PdNiSi2 (palladium nickel silicide) in P2_1/m, (010) slab, thickness t = 5.1 Å
functional: PBE
work function: 4.5 eV

CaMg3H8 in Immm
functional: r2SCAN
bulk modulus: 48 GPa

ordered Hf0.25Ti0.75O2 in Pm
functional: HSE06
calculated widest gap near the Fermi level: 4.414 eV
calculated gap between filled and empty levels: 4.414 eV

WAlAs (tungsten aluminum arsenide) in I4mm, (110) slab, thickness t = 9.3 Å
functional: PBE
work function: 4.1 eV